First-principles data

HSE run on Al2MgO4 spinel, point defect Ru(Al) finished: zero-phonon line for electron capture in charge state +1 = 4.40 eV, reorganization energy for electron capture by the q = +1 defect = 1.01 eV, average phonon energy ⟨ħω⟩ for electron trapping at a defect of charge +1 = 88 meV, Huang–Rhys factor S (lower bound, electron capture, q = +1) = 11.5, classical CC-diagram barrier to nonradiative electron trapping by a defect of charge +1 = 2.83 eV, photoluminescence peak energy for radiative recombination of a conduction-band electron with the defect in charge state +1 = 3.39 eV
LAK on r2SCAN geometries run on MgZnO2:Al (space group Pmc2₁) with Al substituting 12.5% of Zn, [Al_Zn] = 2.6×10²¹ cm⁻³, ordered alloy, periodic dopants in charge state q = 0, undoped lattice parameters from r2SCAN, w/o SOC (remark: the same calculation in HSE06 missed its lab check) finished: theoretical doped-minus-undoped band gap difference using the host-like band edges = 0.017 eV
r²SCAN run on In-Ga-Zn oxide (amorphous, 3:2:1 metal atomic ratio), O atom (bonded to 2 In and 1 Ga; 3.41 Å from the defect) at an O vacancy (charge +2; the missing O was bonded to 1 In, 1 Ga and 1 Zn; nearest metals In at 2.2 Å, Ga at 2.5 Å, Zn at 2.7 Å, Zn at 2.7 Å and In at 3.5 Å) (remark: not checked against measurements; a learned potential made the glass; without the cell's charged background, about 0.2 eV higher per unit of positive charge; with the core hole its sign may differ) finished: O 1s BE shift (initial state only) vs. mean O BE of the defect-free film = 0.17 eV, O 1s binding energy shift without final-state effects, relative to the same atom in the absence of the defect = 0.14 eV
r2SCAN molecular dynamics run on I/Cu(111) at a coverage of 4.6 atoms/nm², recoil ejection of I from the surface, 3.092 eV I recoil perpendicular to and away from the surface, outermost site, 3 I–Cu surface bonds, cell area 0.66 nm², 0 K, one run finished: force on iodine directed back towards the surface at 24.76 fs = 1.47 eV/Å, force on iodine directed back towards the surface at 53.92 fs = 1.37 eV/Å, force on iodine directed back towards the surface at 88.66 fs = 1.10 eV/Å, force on iodine directed back towards the surface at 124.53 fs = 0.78 eV/Å, force on iodine directed back towards the surface at 178.34 fs = 0.45 eV/Å, force on iodine directed back towards the surface at 250.08 fs = 0.25 eV/Å
r2SCAN+rVV10 on rev-vdW-DF2 geometries run on bare Ir(111), ordered monolayer of the alcohol C8H18O (R-OH → RO* + ½ H2, R = octyl) (remark: not checked against measurements; a thicker slab probably binds a little more strongly; a small difference, which magnifies errors) finished: reaction energy per additional molecule as coverage goes from 3.93 to 4.49 nm⁻² (negative if favourable) = -0.1 eV, reaction energy per additional molecule as coverage goes from 4.49 to 5.24 nm⁻² (negative if favourable) = -0.9 eV
r2SCAN with half a core hole run on a-GaZnO (Ga:Zn = 5:1), O atom (neighbours Ga at 1.83 Å (which has 4 O), Ga at 1.87 Å (5 O), Zn at 2.07 Å (5 O)), melt-quench model no. 2, without defects, 1 eV smearing, energy calibration from the experimental ZnO peak position (remark: not checked against measurements; a learned potential made the glass) finished: O K-edge σ_abs at peak 1 of 2 = 0.99 Mb, O K-edge XANES peak height (absolute cross section, 2nd of 2 peaks) = 1.57 Mb
r2SCAN-D4//ωB97X-D3(BJ) run on metathesis reaction TaCl5 + In(CH3)3 → Ta(CH3)Cl4 + In(CH3)2Cl in the gas phase (remark: not checked against measurements) finished: ΔH_rxn at 298 K = -33.2 kJ/mol
one-shot HSE06 on r2SCAN+rVV10 orbitals and geometries run on a free-standing (100) film of 6 cation layers cut from polar orthorhombic (Pca21) ZrO2, polar axis c, 1×2 cell, bare, doped with 1 Ta for Zr and 1 N for O per 51 Å² cell, dopants in the outermost cation layer (remark: not checked against measurements) finished: solution energy, taking up monoclinic TaON and giving off monoclinic ZrO2 = -0.034 eV per Ta
r2SCAN+rVV10 run on α-cristobalite SiO2(101) surface with 4.9 single silanol groups per nm², band of the bend of OH bonded to La and Si (the highest in wavenumber of 3 such; one mode per cell) at the reacting site before the step La-O-H* + Hf(NMe2)4 → La-O-Hf(NMe2)3* + HNMe2 (earlier: LaCp3 binds at O-H and loses Cp as CpH, then H2O replaces the grafted group's Cp with OH, releasing CpH (twice)), cell covering 1.6 square nanometres (remark: not checked against measurements; other bonds also changed, which the equation doesn't show) finished: integrated IR absorption intensity per cell, polarised along the surface normal = 45 km/mol
r²SCAN run on Mo-for-Co substitution at the coincidence-site-lattice interface of CoSi2(111) (Si-terminated) and TaN(0001) (WC-type, Ta-terminated), one solute atom per 0.86 nm², with TaN strained -2.2% and -2.2% to fit a 7:12 surface-cell match at 10.9° rotation (remark: this method missed its lab check; an idealized interface, with no sites tried inside the TaN; the conductor would break within itself first) finished: solute-induced change in the work of separation per solute atom in the Rice-Wang model, solute on the TaN side after fracture (negative = embrittling) = 1.92 eV, areal change in work of separation caused by the solute (negative if embrittling), solute on the TaN fracture surface = 0.36 J/m2
PBE0-D3(BJ) on r2SCAN+rVV10 geometries run on glassy WO3, reaction W-O + HBr → W-Br + H-O of one molecule with one W-O bond, arithmetic mean across 2 typical bonds (remark: barely checked against measurements; a learned potential made the glass; its cells are open ones, with large voids; probably about 0.2 eV too low, to judge by coupled cluster on molecules; the search is unsure in glasses with a metal; many such bonds gave no path; at some sites the attacked bond doesn't fully break) finished: energy of the transition state with respect to the separated reactants (free molecule and glass) = 0.52 eV
GGA-PBEsol run on a 2-atom Nb cluster on bare GaN(10-10), lowest form found, unreacted with the surface (remark: the same calculation in r2SCAN+rVV10 missed its lab check; rests on an intact structure that is metastable against reacting with the surface; the program warned about an electronic state) finished: binding energy per atom relative to free atoms (positive = bound) = 5.55 eV
optB88-vdW//rev-vdW-DF2 run on SiF4* → SiF3* + F* (MnP-type RhSi(011), b < a < c, Si-terminated, precovered with 15.2 Si nm⁻²), 1.58 nm² of surface per periodic cell (remark: the same calculation in rev-vdW-DF2 missed its lab check on clean surfaces' barriers) finished: forward activation barrier from the adsorbed reactant = 0.87 eV, reverse activation barrier from the separately adsorbed products = 1.52 eV, Ea,app (from the gas-phase reactant) = 0.53 eV
DFT-LDA run on AbbA BccB-to-AbbA CaaC sliding path of the Se-In-In-Te-Te-In-In-Se (bottom to top) In2SeTe bilayer of GaSe-type layers, sites labeled bottom to top, uppercase for anions and lowercase for cations (remark: not checked against measurements) finished: lattice parameter fixed to that of the isolated monolayer = 4.097 Å, electrostatic potential step change (top − bottom, in vacuum) = 91.9 mV, 2D switchable OOP polarization (half the absolute change in dipole moment per area) = 0.407 pC/m, energy barrier for interlayer sliding = 25.04 meV per unit cell, interlayer slip barrier per unit interface area = 1.723 meV Å⁻², maximum lateral force per unit area during interlayer sliding = 373 MPa
r²SCAN run on polar orthorhombic (Pca21) Hf0.5Zr0.5O2 with Tb on 18.8% of the cation sites and compensating vacancies on 4.69% of the O sites, stress-free, one quasi-random Hf13Zr13Tb6O61 cell, single domain, axis 1 the long one and 3 along the polarization as counted from fluorite (remark: not checked against measurements; the polar phase is strongly distorted; a more distorted form of the stress-free polar phase is lower) finished: piezoelectric constant e33 = -0.37 C/m2, piezoelectric constant e31 = 0.06 C/m2, piezoelectric constant e32 = -0.46 C/m2, piezoelectric constant e15 = 0.06 C/m2, piezoelectric constant e24 = 0.55 C/m2
r2SCAN on HSE06 geometries run on wurtzite AlN (P63mc), Ga on Al's site next to interstitial N, charge +1, spin 1, about Cs symmetry, nucleus: Al with 4 N at 1.85 to 1.90 Å, 1.9 Å from the atom with the most spin finished: ²⁷Al CQ = 13.7 MHz, atomic spin population (Voronoi partitioning) = 0.033 electrons